Computed values

When a (0001)-oriented surface of plutonium chloride (PuCl<sub>3</sub>) (#176) (thickness t = 6.2 Å) is calculated with LDA+U, the largest atomic spin magnetic moment is 4.799 Bohr magnetons.

We ran AM05+U on scandium manganese fluoride (ScMnF<sub>5</sub>) (#15) and found that its largest atomic spin magnetic moment is 4.712 Bohr magnetons.

We ran r2SCAN on Co<sub>2</sub>Ge<sub>3</sub>O<sub>8</sub>(100) (#12) (thickness t = 4.8 Å) and found that its largest atomic spin magnetic moment is 2.457 Bohr magnetons.

When the (001) surface of SmRhO3 (Pnma) (5.3 Å film) is calculated with PBEsol, the largest atomic spin magnetic moment is 5.081 Bohr magnetons.